Calculated properties

Within rev-vdW-DF2, Al(CH3)3 on W(110) (remark: some starts fell apart, so it may be short-lived) is found to have a shortest bond from adsorbate Al to surface W of 2.70 Å, a shortest bond from adsorbate C to surface W of 2.58 Å and a longest Al-C bond length within the adsorbate of 2.02 Å.